{"formula": "wurtzite AlN alloyed with Gd at 33.3% of the cation sites", "case": "biaxially strained (+1%) (0001) film, single Al₃₂Gd₁₆N₄₈ SQS, coherent polarization reversal through the layered hexagonal phase", "xc": "DFT (LDA)", "remark": "not checked against measurements", "energy barrier for polarization reversal [meV per formula unit]": 301.3, "energy of the switched state referenced to the as-built state, dopants staying on the same sites [meV per formula unit]": 1.7}